Relaxed structures from a DFT study of the gas-phase abstraction Ru(dmbd)(CO)3 + F → Ru(CH3C(CH2)C(CH2)CH2)(CO)3 + HF; dmbd: 2,3-dimethylbutadiene

They can include metastable forms and fragments. Learned potentials proposed many of the starting structures.

The reactants' complex (9 C, 1 F, 10 H, 3 O and 1 Ru atoms, doublet), relaxed in ωB97X-D3(BJ):
24
pbc="F F F"
Ru 0.908 0.228 -1.161
C 0.037 1.655 0.321
H 0.914 1.95 0.912
H -0.523 2.529 -0.03
C -0.773 0.593 0.883
C -2.268 0.683 0.87
H -2.608 1.721 0.755
H -2.639 0.087 0.019
H -2.707 0.268 1.791
C -0.132 -0.638 1.144
C 1.279 -0.729 0.819
H 1.699 -1.74 0.862
H 1.931 -0.002 1.322
C -0.935 -1.873 1.414
H -1.452 -2.15 0.48
H -0.295 -2.708 1.73
H -1.7 -1.7 2.186
C 0.343 1.268 -2.696
O -0.013 1.899 -3.571
C 1.66 -1.245 -2.166
O 2.1 -2.132 -2.723
C 2.534 1.124 -0.947
O 3.523 1.676 -0.793
F -0.883 -0.767 -1.422
